* rhombohedral manganese carbodiimide (MnCN₂) (R3̄m), (011̄2) slab: DFT-r2SCAN VBM depth below vacuum 4.40 eV
* tetragonal MoCu₂O₅ (I4₁/a): DFT-r2SCAN cell volume per atom 11.7 Å³ per atom
* monoclinic W₇Ag₂₆O₃₄ (P2): DFT-HSE06 calculated direct gap E_g^dir 1.53 eV, calculated density 7.26 g/cm3, formation energy with respect to competing phases 31 meV per atom
* orthorhombic Ni₄Ta₃Sr₃ (Cmcm): DFT-r2SCAN formation energy per atom -0.17 eV atom⁻¹
* FePdSnGeS4 (Pc): r2SCAN+rVV10 cell volume per atom 17.7 Å³ per atom
* YCu3InTc3O12 (R-3): r2SCAN+U shear modulus 90 GPa, tensile modulus 236 GPa
* GeSe (Pmn21): optB86b-vdW net spin moment 0.00 Bohr magnetons per atom
* Ca2Co3RuGa3Ge (Pmm2): DFT-r2SCAN cell volume per atom 17.1 Å³ per atom
* In(NH3)F3 (R3c): DFT-r2SCAN calculated density 4.33 g/cm3, E_coh per atom 3.73 eV atom⁻¹
* orthorhombic copper pyroarsenate (Cu₂As₂O₇) (Fdd2): DFT-HSE06 average altermagnetic splitting ⟨ΔE⟩ from HSE06 0.019 eV
* monoclinic SnBi₂CaO₈ (P2): DFT-r2SCAN formation energy per atom -1.54 eV atom⁻¹
* triclinic WAg₄Te₄ (P1̄): r2SCAN+rVV10 formation energy per atom -0.05 eV atom⁻¹
* SO2 (Aea2): diffusion Monte Carlo on cohesion (with LDA's fixed nodes) DMC atomization energy per atom 3.77 eV atom⁻¹
* monoclinic MgCu₂Y₂S₅ (C2/m): PET-MAD, harmonic, on a structure that the potential relaxed and DFT didn't MLIP-predicted lowest ω_opt(Γ) (< 0 if imaginary) 56 cm^-1, ML-potential frequency of the top Gamma-point phonon excluding the LO shift 330 cm^-1, phonon ω_min over cell-doubling q (ML potential, < 0 if imaginary) 37 cm^-1, MLIP minimum phonon frequency ω_min (negative if imaginary, otherwise 0) 0 cm^-1, upper limit of the phonon spectrum predicted by an ML potential 361 cm^-1, MLIP-predicted mean phonon wavenumber 188 cm^-1
* rhombohedral Zr₂PbBaO₆ (R3): DFT-r2SCAN net spin moment 0.00 Bohr magnetons per atom
* hexagonal Co₃Sc₃Ge₂As (P6̄2m), double counting: fixed, kelvin: 600: PBEsol+DMFT at 600 K with a fixed double counting smaller of the magnetic-ion shares of the valence and conduction band edge states in DMFT, taken as 0 when no gap exists or a wide band sets it 0.00 %